First-principles data

## the aqueous cleavage of the Si-N bond of SiF3-NHSi(NH2)3 (a cluster model of silicon nitride) by OH⁻, 3 further explicit waters, etchant at 1 mol/L, associative path
PBE0-D3(BJ)/SMD//B3LYP-D4 results
remark: this method missed its lab check; in ωB97M-V/SMD it lies below a neighboring minimum, so is no barrier from that side
free energy of the H-transfer transition state TS3 relative to the isolated reactants at 25 °C: -24.6 kJ mol⁻¹

## reactant complex of the gas-phase ligand exchange SiH2(CH3)(N(CH3)2) + AlH3 → SiH3N(CH3)2 + AlH2(CH3), singlet state
ωB97X-D3(BJ) results
relative entropy at 298 K and 1 bar (vs. separated reactants): -160.0 J/(mol K)
r(N–Al) for the extra bond linking the two reactants: 2.04 Å
Mayer bond order of the extra nitrogen–aluminum bond connecting the two reactant fragments: 0.50
Hirshfeld charge of the first reactant fragment: 0.31 e

## amorphous SiO2 with a surface OH density of 4.1 nm⁻², band of the symmetric C-H stretch of CH3 bonded to C (mixed with the antisymmetric C-H stretch of CH3 bonded to N; one mode per cell) at the reacting site after the step O-H* + (O)2Hf(NEtMe)2* → (O)3Hf(NEtMe)* + HNEtMe (earlier: Hf(NEtMe)4 binds at O-H and loses NEtMe as HNEtMe, then the grafted group loses NEtMe as HNEtMe to another O-H), 1.5 nm² per periodic cell
rev-vdW-DF2 results
remark: such values missed their lab check in r2SCAN+rVV10; one small patch, and a learned potential made the glass; the product may have lower forms
ω_harm: 2939 1/cm

## F-modified AlN(0001) surface (3 F per 4 top Al) after exchanging 1.0 N per nm² for 3 F each, 1.00 nm² slab cell
rev-vdW-DF2//r2SCAN+rVV10 results
remark: a rebuilt layer, which a real surface needn't reach; the polar slab has an unscreened field
change in the vacuum level from the unmodified surface, with potentials aligned deep in the slab: 0.46 eV

## bare (110)-oriented NiAl surface, ordered monolayer of the thiol C4H10S (R-SH → RS* + ½ H2, R = butyl), 4.33 molecules/nm², 1 per cell
rev-vdW-DF2 results
remark: this kind of calculation missed its lab check; such tilts were far too large
θ_tilt of the chains (vs surface normal): 51 degrees

## polar Pca2₁ Hf0.5Zr0.5O2 with cation-site Gd and anion-site F fractions of 12.5% and 6.25% respectively, zero external stress, single Hf14Zr14Gd4O60F4 SQS cell, lowest-lying free (unconstrained) switching path found, 32-f.u. cell
r2SCAN+rVV10 results
remark: 4f levels left out
transition-state cell volume normalized per cation site: 34.64 Å^3
computed energy band gap (at the transition state): 4.59 eV

## fluorinated monoclinic HfO2(-111), with 18.3 F per nm², after adding 3.1 HF per nm², one impact of a neutral 25 eV Ar atom, normal incidence at 0 K, aimed 0.1 Å off the highest Hf, the path missing an F 1.7 Å above the top by 0.82 Å and a top-level Hf by 0.10 Å, z measured downward from the host's highest atom, negative above it
r2SCAN molecular dynamics results
remark: the total energy wasn't well conserved; one trajectory, not a mean
kinetic energy carried by the projectile 53 fs into the trajectory: 5.11 eV
kinetic energy carried by the projectile 64.9 fs into the trajectory: 5.55 eV
kinetic energy carried by the projectile 76.9 fs into the trajectory: 5.58 eV
kinetic energy carried by the projectile 88.9 fs into the trajectory: 5.54 eV

## indium monophosphide, pair made of a H interstitial and Si on the In site, charge +1, spin 1/2, about C3v symmetry, nucleus: In with 4 P at 2.54 to 2.59 Å, 6.86 Å from the atom with the most spin, mean of 3 alike
HSE06 results
remark: this charge is never the stable one
Voronoi spin population of the atom: 0.017 electrons
spin-up minus spin-down s occupation in the atom's PAW sphere: 0.005 electrons
PAW-sphere p spin population of the atom: 0.011 electrons
d-orbital spin population in the atom's PAW sphere: 0.003 electrons

## wurtzite ZnO (P63mc), Pd on Zn's site, charge +1, spin 3/2, about C3v symmetry, nucleus: Zn with 4 O at 1.95 to 2.02 Å, 3.24 Å from the atom with the most spin, mean of 3 alike
HSE06 results
remark: the isotropic part lacks core polarization
⁶⁷Zn principal hyperfine coupling constant (smallest in magnitude): -1.51 MHz
intermediate-magnitude principal value of the ⁶⁷Zn hyperfine tensor: -1.95 MHz
⁶⁷Zn A-tensor principal value (largest by magnitude): -2.23 MHz

## zinc-blende ZnSe (F-43m), Al on Zn's site next to interstitial H, charge 0, C3v symmetry, local vibrational mode: the highest of 3, mainly a stretch of Al-H
r2SCAN results
deuterium isotopic shift Δν in the harmonic approximation (D substituted for the defect H): -485.1 1/cm
harmonic isotopic frequency ratio ω_H/ωD (D substituted for the H atom of the defect): 1.395

## W(110) with half a monolayer of O adsorbed at three-fold hollows in a (2×1) pattern, surface W atom (bonded to 2 O and 10 W, and to O and Ru of the adsorbate; 1.0 Å below the adsorbate-free surface's top heavy atom; W-O 1.98 to 2.17 Å, W-W 2.76 to 3.37 Å, W-adsorbate O 2.13 Å, W-adsorbate Ru 2.59 Å) beside reacted RuO4 (split into O2Ru (on W) and 2 × O (on W)), adsorbed at an areal density of 0.88/nm²
r2SCAN ΔSCF on r2SCAN+rVV10 geometries results
remark: its lab check passed, but had no case like this; other products may be lower
W 4f7/2 core-level binding energy relative to EF (calibrated against one experimental peak): 32.06 eV
ΔBE(W 4f7/2) vs. the substrate peak: 0.67 eV
initial-state W 4f7/2 chemical shift referenced to the substrate signal: 0.82 eV
core-hole screening contribution to the W 4f7/2 BE shift relative to the substrate signal: -0.15 eV

## one Cr adatom at the A step of Pd(111), the step with a square microfacet
transition-state theory on PBEsol results
remark: the same calculation in r2SCAN+rVV10 missed its lab check on barriers; only a scale, as the barrier is under 3 kT
terrace hopping rate per path at 25 °C: 1.1e+11 s⁻¹
terrace hopping rate per path at 100 °C: 2e+11 s⁻¹
terrace hopping rate per path at 250 °C: 4e+11 s⁻¹
terrace hopping rate per path at 400 °C: 5.9e+11 s⁻¹